HfAg [P4/nmm] by PET-OMAD-S (machine-learned potential) → bulk modulus 122 GPa
intermetallic Nb3Ta2Mo4 [No. 164] by MACE-MPA-0 (machine-learned potential) → volume 17 Å³/atom